Calculated properties

Within ωB97M-V//r2SCAN+rVV10, ZnEt2 adsorbed on α-cristobalite SiO2(101) with 2.4 OSiMe3 and 2.4 OH per nm² (coverage 0.61 per nm², intact) (remark: not checked against measurements; distant slab atoms move, so it may depend on the cell's size; one of several forms of this termination) is found to have an E_slab+ads − E_slab − E_ads,free of -0.96 eV.
As_Ge in zinc-blende GeSi (F-43m) (in the growth that favours it most, with chemical potentials relative to the elements of -0.24 eV for As and 0 eV for Ge) was studied in r2SCAN with HSE06 band edges (remark: the defect may not keep this charge in a larger cell; not checked against measurements), where its defect formation energy at the valence band maximum (q = -1) equals 2.76 eV.
An O atom (neighbours Ga at 1.84 Å (which has 4 O), Ga at 1.89 Å (4 O), In at 2.17 Å (5 O); 2.66 Å from the defect) at an O vacancy (charge 0; the missing O was bonded to 3 Ga; nearest metals Ga at 1.6 Å, Ga at 1.6 Å, Ga at 2.4 Å, Ga at 3.2 Å and Zn at 3.4 Å) in a-In–Ga–Zn–O with cation ratio In:Ga:Zn = 1:2:1 (1 eV broadening, energy scale calibrated to ZnO's measured peak) was studied in r2SCAN with half a core hole (remark: not checked against measurements; a learned potential made the glass), where its σ_peak (O K-edge absorption, 1st of 5 peaks) equals 0.97 Mb, its O K-edge absorption cross section at the 2nd of 5 peaks equals 0.84 Mb, its σ_abs at the 3rd of 5 O K-edge peaks equals 0.98 Mb, its photoabsorption cross-section σ at O K-edge peak 4 of 5 equals 0.94 Mb and its photoabsorption cross-section σ at O K-edge peak 5 of 5 equals 0.45 Mb.
Within HSE06 on r2SCAN+rVV10 geometries, Al/F co-substituted tetragonal Hf0.5Zr0.5O2 of space group P42/nmc, with Al on 12.5% of cation sites and F on 6.25% of anion sites (stress-free, one quasi-random Hf14Zr14Al4O60F4 cell) (remark: not checked against measurements; a more distorted form of the stress-free polar phase is lower; the tetragonal cell is distorted, and is tetragonal only on average) is found to have an E_HOMO − E_HOMO(polar Pca2_1 phase), anion-aligned of -0.03 eV and a conduction-band-minimum shift from the polar Pca21 phase's value, anion-aligned of 0.05 eV.
Within HSE06 on r2SCAN+rVV10 geometries, wurtzite GaN containing 16.7 at.% gadolinium relative to total cations ((0001) film at +1% biaxial strain, one quasi-random Ga40Gd8N48 cell) (remark: this method missed its lab check; 4f levels left out) is found to have a theoretical electronic band gap (counting any defect levels) of 2.96 eV.
Within LAK on r2SCAN geometries, Zr-doped InGaZnO4 (R3m, 11.1% of Ga sites substituted, 1.4×10²¹ cm⁻³) (crystal with Ga and Zn in separate layers, periodic array of neutral dopants, at the undoped r2SCAN lattice, no spin-orbit coupling) (remark: the same calculation in HSE06 missed its lab check) is found to have a theoretical E_g(doped) − E_g(undoped), taken between host-like band edges of 0.129 eV.
the polar orthorhombic phase (Pca21) of bulk HfO2 (stress-free) was studied in r2SCAN+rVV10 (remark: not checked against measurements), where its spontaneous polarization normal to (001) (counted from cubic fluorite) equals 54.8 μC/cm².
Within r²SCAN, Pb_In in Al7InN8 (Cm) (an ordered alloy) is found to have a Q_Bader(Pb), q = +1 of 1.59 e, a Q_Bader(Pb), q = 0 of 1.20 e and a Q_Bader(Pb), q = -1 of 0.91 e.
Within LDA, polar orthorhombic (Pca21) HfO2 with Gd on 6.25% of the cation sites and compensating vacancies on 1.56% of the O sites (stress-free, one quasi-random Hf30Gd2O63 cell, single domain, axis 1 the long one and 3 along the polarization as counted from fluorite) (remark: not checked against measurements) is found to have an elastic stiffness coefficient c11 (Voigt notation) of 403 GPa, an elastic stiffness coefficient c22 (Voigt notation) of 395 GPa, an elastic stiffness coefficient c33 (Voigt notation) of 385 GPa, an elastic stiffness coefficient c23 (Voigt notation) of 135 GPa, an elastic stiffness coefficient c13 (Voigt notation) of 133 GPa and an elastic stiffness coefficient c12 (Voigt notation) of 165 GPa.
Within transition-state theory on HSE06-D3(BJ)//r2SCAN+rVV10 (no better than guessing on published processes), the initial uptake of (1,3-cyclohexadiene)(p-cymene)ruthenium with no inhibitor on Si(100)-(2×1), with one H on each dimer atom versus amorphous SiO2 with 4.1 OH per nm² (precursor at 10 Pa) (remark: r2SCAN+rVV10 missed its lab check on sticking probabilities; first steps on ideal surfaces, not a film's selectivity; one patch of a glass that a learned potential made; the limits are for a further step that takes 1 s or no time; the slab has a lower form; this approach missed its lab check on selectivity; uptake on H-terminated Si is rough; uptake on SiO2 may be too low) is found to have a log10(uptake rate on H-terminated Si / uptake rate on SiO2) at 150 °C (lower bound) of -13.3, a log10(uptake rate on H-terminated Si / uptake rate on SiO2) at 250 °C (lower bound) of -10.4, a log10(uptake rate on H-terminated Si / uptake rate on SiO2) at 350 °C (lower bound) of -8.5, an upper bound on log₁₀[r_uptake(H-terminated Si)/r_uptake(SiO2)] at T = 150 °C of 0.9, an upper bound on log₁₀[r_uptake(H-terminated Si)/r_uptake(SiO2)] at T = 250 °C of 3.6 and an upper bound on log₁₀[r_uptake(H-terminated Si)/r_uptake(SiO2)] at T = 350 °C of 5.4.
The reaction C3H9OSi* + H2 → C3H10OSi + H* at a full inhibitor layer of (dimethylamino)trimethylsilane (bound by SiMe3(NMe2) + H* → SiC3H9* + C2H7N; 3.4 per nm²) on a-TiO2 with a surface OH coverage of 4.1 per nm² (1.46 nm² cell, gas at 10 Pa) was studied in transition-state theory on rev-vdW-DF2//r2SCAN+rVV10 (remark: r2SCAN+rVV10 missed its lab check on layers' densities and losses; one patch of a glass that a learned potential made), where its E_a(from adsorbed state, 250 °C) in the Arrhenius rate law equals 1.72 eV, its log k (base 10, k in s⁻¹) for the surface reaction from the adsorbed state at 250 °C equals -5.7 and its log10 of the fraction of impinging molecules that react at 250 °C equals -19.4.
Within ωB97X-D3(BJ), gaseous MoF5(NH2)⁻ (doublet, anion of: amidopentafluoromolybdenum) is found to have a zero-point energy E_ZP of 0.992 eV.
Within optB88-vdW//rev-vdW-DF2, an adlayer of atomic Ru on Ru/Si-terminated CsCl-type RuSi(110) (0.97 nm² cell) (remark: not checked against measurements; the surface itself rearranges; lies above a mixture of thinner and denser layers in rev-vdW-DF2; the program warned about an electronic state) is found to have an average formation energy per adsorbed species at 10.3 per square nanometre, referred to solid ruthenium of 1.03 eV.
the gas-phase reaction TiEt4 + H2O → TiEt3(OH) + C2H6 was studied in transition-state theory on CCSD(T)//PBE0-D3(BJ) (remark: not checked against measurements; the barrier from the reactants' complex may be much higher), where its common logarithm of the pseudo-unimolecular rate constant in s⁻¹ at 200 °C with the co-reactant at 100 Pa equals 0.0, its common logarithm of the pseudo-unimolecular rate constant in s⁻¹ at 300 °C with the co-reactant at 100 Pa equals 0.2 and its common logarithm of the pseudo-unimolecular rate constant in s⁻¹ at 400 °C with the co-reactant at 100 Pa equals 0.4.
Within r2SCAN ΔSCF, a vacancy of O next to interstitial H in bixbyite In2O3 (Ia-3) (charge +1, atom: In with 5 O at 2.10 to 2.18 Å, 2.4 Å from the defect) (remark: such values missed their lab check, which had only other elements; the H fills the vacancy) is found to have a ΔE_B(In 3d) relative to the same site in the perfect lattice of 0.62 eV, an In 3d core-level binding energy shift relative to the average over In sites in the perfect crystal of 0.63 eV, an In 3d initial-state CLS vs. the equivalent site in defect-free bulk of 0.70 eV and a screening contribution to the In 3d binding-energy shift with respect to the corresponding site in the pristine crystal of -0.08 eV.
TiO2 (anatase) with mixed substitutional and interstitial Sc doping (3 in place of Ti and 1 interstitial per 12 f.u.) (lowest arrangement found, stress-free, space group P1, the ideal anatase cell's axes a ≤ b, single domain at 0 K and fixed strain) was studied in PBEsol (remark: the same calculation in r2SCAN+rVV10 missed its lab check; functionals disagree over twofold along one direction; the cell is polar, so this may be a frozen ferroelectric's response), where its smallest principal value of the zero-frequency dielectric tensor equals 19.8, its intermediate principal value of the static permittivity tensor equals 35.1 and its largest principal static dielectric constant equals 60.7.
Within HSE06-D3//r2SCAN+rVV10, dicobalt hexacarbonyl tert-butylacetylene adsorbed on amorphous InGaZnO4 with 6.9 OH per nm² (coverage 0.43 per nm², intact) (remark: not checked against measurements; one small patch, and a learned potential made the glass; the surface is metastable, as it has a lower form) is found to have an E_slab+ads − E_slab − E_ads,free of -1.04 eV.
a near-interface N dangling bond back-bonded to three Ga for Si3N4 on polar Al0.25Ga0.75N faces (1.0 Å into the Al0.25Ga0.75N from interface 2, the N face, (000-1), of Al0.25Ga0.75N against Si3N4) was studied in HISS (remark: one site in one model; the same calculation in HSE06 failed its lab check on Si and SiC), where its thermodynamic charge-state transition energy (0/-1) from the valence band top of Al0.25Ga0.75N equals 2.01 eV.
an isolated system of one neutral technetium atom and one neutral tungsten atom (lowest electronic state found, relative to the separate atoms) was studied in scalar-relativistic CCSD(T) (remark: not checked against measurements; lacks spin-orbit coupling, which matters here), where its interaction energy at a separation of 2 Å equals -3.833 eV.
interstitial H in a stack of monoclinic HfO2(010) between Mo(110) electrodes with 5.6 more O per nm² (10.4 Å from the electrode's outer plane at interface 2, in the monoclinic HfO2, 9.4×10¹³ per cm²) was studied in HSE06 (remark: one site in one model; only one void was searched; not checked against measurements), where its defect formation energy at the electrode Fermi level, referenced to H2 molecules equals 1.45 eV.
Within transition-state theory on ωB97M-V//PBE0-D3(BJ), the gas-phase reaction In(OEt)3 + H2O → In(OH)(OEt)2 + EtOH (remark: not checked against measurements; the saddle lies below the separated products; the reactants first form a complex; the barrier from the reactants' complex may be much higher) is found to have a common logarithm of the pseudo-unimolecular rate constant in s⁻¹ at 300 °C with the co-reactant at 100 Pa of 6.7 and a common logarithm of the pseudo-unimolecular rate constant in s⁻¹ at 400 °C with the co-reactant at 100 Pa of 6.1.
Within PBEsol + non-self-consistent spin-orbit coupling on rescaled r2SCAN geometries, Mo3Si (Pm-3n) (remark: not checked against measurements) is found to have a bulk ballistic conductance per unit area along [001] at room temperature of 0.805 ×10¹⁵ S/m².
Within scalar-relativistic CCSD(T), an isolated pair of neutral Sn and Te atoms (lowest electronic state found, classical scattering by the repulsive part of the potential, by centre-of-mass energy) (remark: not checked against measurements) is found to have a momentum-transport cross section for collisions at 100 eV of 5.64 Å² and a momentum-transport cross section for collisions at 300 eV of 3.68 Å².
Within LAK ΔSCF on r2SCAN geometries, a metal with a share of the trapped electrons at an O vacancy holding one H (charge -1; with two electrons trapped on metals) in a-In–Ga–Zn–O with cation ratio In:Ga:Zn = 5:1:3 (remark: not checked against measurements; a learned potential made the glass; without the cell's charged background, about 0.2 eV higher per unit of positive charge; most sites may ionize in a larger cell; most sites are probably less stable than at charge +1) is found to have a mean In 3d core-level binding-energy shift over 10 In sites (relative to the In mean in the defect-free film) of -0.40 eV, a minimum In 3d core-level shift (CLS) across 10 In sites, referenced to the mean In binding energy in the defect-free film of -0.70 eV, a shift in In 3d core-electron binding energy (ΔCEBE) from the In average of the film without defects, maximum of 10 indium sites of -0.06 eV, an In 3d XPS binding-energy shift from the element's average in the defect-free film (mean over the 3 sites 4-fold coordinated by O) of -0.44 eV and an In 3d XPS binding-energy shift from the element's average in the defect-free film (mean over the 4 sites 5-fold coordinated by O) of -0.44 eV.